DFT results

| Crystal | Space group | Functional | Result |
|---|---|---|---|
| Co2 F6 Mg1 | R3 | r2SCAN+U shifted to the HSE06 gap | onset of direct absorption at 1 per μm 5.58 eV; calculated onset above band gap 0.78 eV; onset of direct absorption at 10 per μm 7.30 eV; direct absorption at 589 nm 0.00 per μm; efficiency of an ideal solar cell 0.5 μm thick by direct absorption 0.0 % |
| Ir5 P2 Sc2 | P4/mmm | r2SCAN | mean Bader basin volume (Sc) 9.7 Å³; mean Bader basin volume (Ir) 18.1 Å³; mean Bader basin volume (P) 12.8 Å³ |
| Ag1 Al5 Ga2 | I4/mmm | r2SCAN | reflectance (450 nm) 87 %; reflectance (550 nm) 87 %; reflectance (633 nm) 87 %; reflectance (650 nm) 87 % |
| Ag1 F6 Fe1 Zn1 | P-31c | r2SCAN+U | electrons per atom (filled shells, F 2p) 5.7; band centre from the valence band top (filled shells, F 2p) -4.35 eV |
| Br8 Ce1 Na2 Pu1 | P2/m | r2SCAN+U | other spins edge below the valence band top 1.12 eV; other spins edge above the conduction band bottom 1.33 eV |
| Lu1 O2 Rb1 | R-3m | r2SCAN | electrons per atom (filled shells, Rb 4p) 5.9; band centre from the valence band top (filled shells, Rb 4p) -10.43 eV; electrons per atom (filled shells, Lu 5d) 1.3; band centre from the valence band top (filled shells, Lu 5d) -2.17 eV; electrons per atom (filled shells, Lu 4f) 14; band centre from the valence band top (filled shells, Lu 4f) -1.76 eV |
| Hf1 Ir1 Pt2 | P4/mmm | r2SCAN | mean interband ε2 from 800 to 2500 nm 23 |
| ordered Cs<sub>0.5</sub>Na<sub>0.5</sub>H | P4/nmm | r2SCAN | shear modulus 7.0 GPa; Young's modulus 18.0 GPa; Poisson ratio 0.29; density 2.91 g/cm³; hydrostatic bulk modulus 14.0 GPa; universal anisotropy index 6.9 |